Calculated properties

Formula & Case & Theory & Remark & Enthalpy change for the reaction at 298 K [kJ mol⁻¹] \\
\hline
the gas-phase reaction AlH2(Me-amd) → AlH2(CH3NC(CH3)NCH2) + H & Me-amd: N,N'-dimethylacetamidinate & ωB97M-V//PBE0-D3(BJ) & not checked against measurements & 366.7 \\